Computed values

skutterudite iridium triarsenide was studied in HSE06+SOC, where its n_i(600 K) equals 1.8e+16 cm⁻³ and its n_i(900 K) equals 4.1e+17 cm⁻³. The Au 4f core level of Nb₃Au₂ (space group I4/mmm) (reference: gold, in space group 225) was studied in DFT (r2SCAN), where its binding energy relative to the Fermi level equals 84.63 eV, its core-level ΔE_b equals 0.63 eV, its initial-state contribution to the binding energy shift equals 0.73 eV and its final-state contribution to the core-level shift equals -0.09 eV. Within r²SCAN+rVV10, WMo3Te2S6 (space group P-6m2) (at 300 K) is found to have a median phonon mean free path for heat conduction of 170 nm, a median speed of heat-carrying phonons of 3.0 km/s and a median phonon lifetime (heat-carrying modes) of 38 ps. Within HSE06+SOC, p-type conduction in ordered Mg₀.₂₅Cd₀.₇₅S (space group P4̄3m) is found to have a peak relaxation-time-normalized power factor at 300 K of 19 ×10¹⁰ W/(m K² s), a peak relaxation-time-normalized power factor at 600 K of 54 ×10¹⁰ W/(m K² s) and a peak relaxation-time-normalized power factor at 900 K of 85 ×10¹⁰ W/(m K² s). Within DFT (r2SCAN), BiFeSe (space group Pbca) is found to have an average frequency weighted by the Bi partial VDOS of 74 cm⁻¹, an average frequency weighted by the Fe partial VDOS of 160 cm⁻¹ and an average frequency weighted by the Se partial VDOS of 135 cm⁻¹. SrSnV2O8 (space group C2/c) (at 300 K) was studied in DFT (r2SCAN), where its wavenumber below which modes carry 50% of the heat in a polycrystal with 100 nm grains equals 63 cm⁻¹ and its wavenumber below which modes carry 90% of the heat in a polycrystal with 100 nm grains equals 358 cm⁻¹. Within DFT (r2SCAN), BaMnRhO6 (space group P312) (at 300 K) is found to have a frequency at 50% cumulative lattice thermal conductivity of 67 cm⁻¹ and a frequency at 90% cumulative lattice thermal conductivity of 274 cm⁻¹. ordered Cd₀.₅Zn₀.₅S (space group I4̄2d) (at 300 K) was studied in DFT (r2SCAN), where its lattice heat conductivity equals 10 W/(m·K), its k_L (no isotope scattering) equals 11 W/(m·K), its lattice thermal conductivity at a crystallite size of 100 nm equals 4.3 W/(m·K), its lattice heat diffusivity equals 6.2 mm²/s, its C_V per unit volume equals 1.70 MJ/(m³ K) and its specific-heat-weighted anharmonic phonon linewidth in percent of frequency equals 1.1. Within r²SCAN+rVV10, AgSc5Se8 (space group F-43m) (at 600 K) is found to have a cubic anharmonic force as a percentage of the harmonic force at classical thermal displacements of 30, a 4ph percentage of the scattering rate of heat-carrying modes of 18 and a coherences' conductivity κ_C as a percentage of total lattice thermal conductivity of 20. Within DFT (r2SCAN), YCrS₃ (space group Pnma) (remark: without LO-TO splitting) is found to have a highest Γ-point phonon frequency of 349 cm⁻¹. ordered Rb₀.₅K₀.₅CdP (space group P3̄m1) (at 300 K) was studied in r²SCAN+rVV10, where its cubic anharmonic force as a percentage of the harmonic force at classical thermal displacements equals 22, its 4ph percentage of the scattering rate of heat-carrying modes equals 27 and its coherences' conductivity κ_C as a percentage of total lattice thermal conductivity equals 4. CuTaO₃ (space group C2/m) was studied in DFT (r2SCAN), where its highest polar longitudinal optical phonon frequency equals 955 cm⁻¹.